First-principles data

## Nb (Im-3m, cubic), H interstitial, in the lowest form on its migration path
PBEsol results
remark: this method missed its lab check
relaxation volume: 3.1 Å³

## alpha-Al2O3 (R-3c, rhombohedral), Ir-on-Al substitution, in its lowest form at each charge
DD-r²SCAN results
remark: not checked against measurements
relaxation volume ΔV_rel of the +2 charge state, Fermi energy at the valence band edge: 7.8 Å³
relaxation volume for q = +2, EF at the CBM: 23.9 Å³

## L12 Al3Sc (Pm-3m, cubic), Hf-on-Sc substitution
PBEsol results
remark: not checked against measurements
relaxation volume: -1.5 Å³
slope of the defect formation energy versus biaxial strain in the (001) plane (tensile positive): 14 meV/%
strain derivative of the defect formation energy under uniaxial tension along [100]: 6 meV/%

## InGaZnO4 (P2/m, monoclinic), complex formed by a Si-on-Ga substitution and a vacancy on the O sublattice, with its cations ordered, in its lowest form at each charge
DD-r²SCAN results
remark: the pair may not be bound; not checked against measurements
relaxation volume ΔV_rel of the +3 charge state, Fermi energy at the valence band edge: 7.9 Å³
relaxation volume for q = +3, EF at the CBM: 18.9 Å³
formation energy shift per percent of tensile biaxial (001) strain, q = +3, at EF = EV: 225 meV/%
strain derivative of the defect formation energy under uniaxial tension along [100], charge state +3, Fermi level at the VBM: 9 meV/%

## zinc-blende Si0.5Ge0.5, Co-on-Si substitution, an ordered alloy, in its lowest form at each charge
r2SCAN results
remark: not checked against measurements
relaxation volume ΔV_rel of the -2 charge state, Fermi energy at the valence band edge: -0.6 Å³
relaxation volume for q = -2, EF at the CBM: 5.0 Å³
formation energy shift per percent of tensile biaxial (001) strain, q = -2, at EF = EV: 4 meV/%
strain derivative of the defect formation energy under uniaxial tension along [110], charge state -2, Fermi level at the VBM: 2 meV/%

## B20 CoSi (P2_13, cubic), vacancy on the Co sublattice
RPBE results
remark: not checked against measurements
relaxation volume: -3.0 Å³
slope of the defect formation energy versus biaxial strain in the (001) plane (tensile positive): 47 meV/%
strain derivative of the defect formation energy under uniaxial tension along [100]: 17 meV/%

## 2H-AlN, Os-on-Al substitution, in its lowest form at each charge
HSE06 results
remark: not checked against measurements
relaxation volume ΔV_rel of the +1 charge state, Fermi energy at the valence band edge: 3.5 Å³
relaxation volume for q = +1, EF at the CBM: 10.5 Å³
formation energy shift per percent of tensile biaxial (001) strain, q = +1, at EF = EV: -50 meV/%
strain derivative of the defect formation energy under uniaxial tension along [100], charge state +1, Fermi level at the VBM: -18 meV/%

## alpha-quartz SiO2 (P3221), Al on Si's site, in its lowest form at each charge
r2SCAN results
remark: not checked against measurements
relaxation volume ΔV_rel of the -1 charge state, Fermi energy at the valence band edge: 9.3 Å³
relaxation volume for q = -1, EF at the CBM: -5.6 Å³
formation energy shift per percent of tensile biaxial (001) strain, q = -1, at EF = EV: -46 meV/%
dE_f/dε for uniaxial stress ∥ [100] (ε > 0 in tension, q = -1, EF = E_VBM, min. over orientations): -27 meV/%
max ∂E_form/∂ε for [100] uniaxial stress, tension positive, maximum taken over orientations, charge state q = -1, εF = VBM: -3 meV/%

## HfO2 (Pca2_1, orthorhombic), C interstitial, in the lowest form on its migration path
r2SCAN results
remark: a rival form or path lies close; not checked against measurements
relaxation volume ΔV_rel of the -2 charge state, Fermi energy at the valence band edge: 9.7 Å³
relaxation volume for q = -2, EF at the CBM: 6.2 Å³

## ZrSi (Cmcm), Zr on Si's site
r2SCAN results
point-defect relaxation volume from a 192-site supercell calculation: 14.9 Å³
shortest defect–Si distance: 2.63 angstrom
Zr defect-atom offset from the site center, Δr: 0.24 angstrom
Bader charge of the Zr defect atom: 0.17 e

## bixbyite In2O3 (Ia-3), Si on In's site next to interstitial H, in its lowest form at each charge
DD-r²SCAN results
remark: not checked against measurements
relaxation volume ΔV_rel of the +2 charge state, Fermi energy at the valence band edge: -4.6 Å³
relaxation volume for q = +2, EF at the CBM: 6.8 Å³
lower bound over defect orientations of the formation energy change per unit tensile biaxial strain in the (001) plane, charge +2, Fermi level at VBM: -1 meV/%
(dE_f/dε_∥)_max over orientations, (001) biaxial strain, tension positive, q = +2, EF = E_VBM: 82 meV/%
dE_f/dε for uniaxial stress ∥ [110] (ε > 0 in tension, q = +2, EF = E_VBM, min. over orientations): -33 meV/%
max ∂E_form/∂ε for [110] uniaxial stress, tension positive, maximum taken over orientations, charge state q = +2, εF = VBM: 48 meV/%

## 4H-SiC (P63mc), P on C's site next to a vacancy of Si, in its lowest form at each charge
r2SCAN results
remark: not checked against measurements
relaxation volume ΔV_rel of the -3 charge state, Fermi energy at the valence band edge: 10.0 Å³
relaxation volume for q = -3, EF at the CBM: 8.9 Å³
formation energy shift per percent of tensile biaxial (001) strain, q = -3, at EF = EV: -270 meV/%
strain derivative of the defect formation energy under uniaxial tension along [100], charge state -3, Fermi level at the VBM: -108 meV/%